{"formula": "non-crystalline InGaZnO4 formed by cooling at 270 kelvin per picosecond", "case": "O atom (bonded to 2 In and 2 Zn; 3.50 Å from the defect) at an O vacancy holding one H (charge +1; as H on metal; the missing O was bonded to 1 In and 3 Zn; nearest metals Zn at 1.9 Å, Zn at 2.3 Å, In at 2.6 Å, Zn at 2.9 Å and Ga at 3.2 Å)", "xc": "r²SCAN", "remark": "such values missed their lab check; a learned potential made the glass; includes a lasting rearrangement of the glass", "quadrupole coupling C_Q of ¹⁷O [MHz]": 4.85, "field-gradient asymmetry η": 0.72}